Computed values

Formula, Symmetry, Theory, Anisotropic Migdal–Eliashberg critical temperature Tc with spin–orbit coupling (SOC) [K]
HfOs3ReTiZr2, "P4mm, no. 99", "anisotropic Eliashberg theory in PBEsol, with spin-orbit coupling", 0.6
KBi3, Pm-3m, "anisotropic Eliashberg theory in PBEsol, with spin-orbit coupling", 9.0